Computed values

Formula	Symmetry	Theory	Calculated band gap [eV]	lab value
FeNpO6Pb	P-31c	HSE06 hybrid DFT	2.00	-
NiPdAuIn	Pmmm	HSE06 hybrid DFT	0.00	-
α-Rb2Te	Pnma	HSE06 hybrid DFT	2.60	Rb2Te (phase not stated): band gap = 3.3 eV
TiVCr	Cmcm	r2SCAN meta-GGA	0.00	-